Calculated properties

MgAl2Se4 (No. 82) / r²SCAN and r²SCAN+rVV10 / electronic permittivity: 4.99 / ionic permittivity: 2.43 / refractive index: 2.23 / birefringence: 0.033 / reflectance below the gap: 0.145 / electronic polarisability: 24.0 Å³ per formula unit
Ba2Zr6BCl17 (No. 87) / HSE06 / electronic permittivity: 4.18 / refractive index: 2.04 / birefringence: 0.052 / reflectance below the gap: 0.118 / electronic polarisability: 79.0 Å³ per formula unit
BaMo2O2(P2O7)2 (No. 14) / HSE06 / electronic permittivity: 3.07 / refractive index: 1.75 / birefringence: 0.041 / reflectance below the gap: 0.075 / electronic polarisability: 29.8 Å³ per formula unit
BiSbS3 (C2/m) / HSE06 / electronic permittivity: 11.1 / refractive index: 3.33 / birefringence: 0.464 / reflectance below the gap: 0.289 / electronic polarisability: 23.5 Å³ per formula unit